Computed values

the reaction Ru(C2H5)Cp(CO)2* → Ru(C2H4)Cp(CO)2* + H* on Ru(0001) precovered with 3.1 C2H5 per nm², 1.59 nm² cell / rev-vdW-DF2 (remark: this method missed its lab check on clean surfaces' barriers; the barrier may be too high, as the path starts above the reactants' lowest state) / reaction barrier measured from the adsorbed reactant 1.15 eV / transition-state energy referenced to the vapor-phase reactant -1.58 eV / transition-state energy relative to that on the clean surface, both referenced to the gas phase 0.53 eV
surface reaction CH3NCH_ads → CH3N_ads + CH_ads over Mo(110) / rev-vdW-DF2 (remark: this method missed its lab check) / reaction barrier measured from the adsorbed reactant 0.79 eV
reaction (EtCp)* → cyclo[C(CHCH3)CHCHCHCH]* + H* on Al/Ir-terminated IrAl(110) / RPBE//rev-vdW-DF2 / reaction barrier measured from the adsorbed reactant 0.40 eV
SiBrCl2* → SiBrCl* + Cl* on C49 TiSi2(021) (Si-terminated, a < c < b setting) / rev-vdW-DF2 (remark: this method missed its lab check; the saddle has no imaginary mode on a rigid slab; the barrier may be too low, as DFT didn't follow the whole path) / reaction barrier measured from the adsorbed reactant 0.36 eV
the reaction C2H5* → CH3CH* + H* on Al/Rh-terminated RhAl(110) / optB88-vdW//rev-vdW-DF2 (remark: the same calculation in rev-vdW-DF2 missed its lab check) / reaction barrier measured from the adsorbed reactant 0.67 eV
surface reaction CH2N(CH2)NH2_ads → CH2NCH2_ads + NH2_ads over Cu(111) / optB88-vdW//rev-vdW-DF2 (remark: the same calculation in rev-vdW-DF2 missed its lab check) / reaction barrier measured from the adsorbed reactant 0.77 eV
dissociation of adsorbed HCOOH into adsorbed COOH and H on Rh(211) / RPBE//rev-vdW-DF2 / reaction barrier measured from the adsorbed reactant 0.25 eV / transition-state energy referenced to the vapor-phase reactant -0.13 eV
the reaction cyclo[CH(SiH2)CHCHCHCH]* → cyclo[CH(SiH)CHCHCHCH]* + H* on Si-terminated PtSi(011) (axes b < a < c) / rev-vdW-DF2 (remark: this method missed its lab check; the barrier may be too low, as DFT didn't follow the whole path) / reaction barrier measured from the adsorbed reactant 0.75 eV
the reaction Al(C2H5)2F* → Al(C2H5)2* + F* on Al-terminated Al3Ta(110) / optB88-vdW//rev-vdW-DF2 (remark: the same calculation in rev-vdW-DF2 missed its lab check) / reaction barrier measured from the adsorbed reactant 0.68 eV / transition-state energy referenced to the vapor-phase reactant -1.06 eV
N(CH3)3 transfer from adsorbed AlH2(N(CH3)3) to the Al-terminated Al3Ti(110) surface (leaving adsorbed AlH2) / optB88-vdW//rev-vdW-DF2 (remark: the same calculation in rev-vdW-DF2 missed its lab check) / reaction barrier measured from the adsorbed reactant 0.55 eV
PF_ads → F_ads + P_ads on tetragonal-phase MoSi2(112), Si-terminated / RPBE//rev-vdW-DF2 / reaction barrier measured from the adsorbed reactant 0.44 eV
reaction Ti(N(CH3)2)N* → TiN* + N(CH3)2* on N/Ti-terminated TiN(100) / RPBE//rev-vdW-DF2 / reaction barrier measured from the adsorbed reactant 1.85 eV
dissociation of adsorbed CH3C(CH2)NH2 into adsorbed CH3C(CH)NH2 and H on Co(0001) / RPBE//rev-vdW-DF2 / reaction barrier measured from the adsorbed reactant 0.49 eV / transition-state energy referenced to the vapor-phase reactant 0.36 eV
decomposition of adsorbed Al(N(CH3)2)3Cl to adsorbed Al(N(CH3)2)3 and adsorbed Cl on Al3Sc(111) terminated by both Al and Sc / rev-vdW-DF2 (remark: this method missed its lab check) / reaction barrier measured from the adsorbed reactant 0.67 eV
reaction AlH(CH3CH(CH3)O)* → Al(CH3CH(CH3)O)* + H* on Al-terminated γ-TiAl(110) / r²SCAN+rVV10//rev-vdW-DF2 (remark: the same calculation in rev-vdW-DF2 missed its lab check; the slab's lower magnetic state isn't used) / reaction barrier measured from the adsorbed reactant 0.51 eV
dissociation of adsorbed CH3CHC into adsorbed CH2CHC and H on the Co/Si-terminated CoSi(100) surface / r²SCAN+rVV10//rev-vdW-DF2 (remark: the same calculation in rev-vdW-DF2 missed its lab check; the slab's lower magnetic state isn't used) / reaction barrier measured from the adsorbed reactant 0.52 eV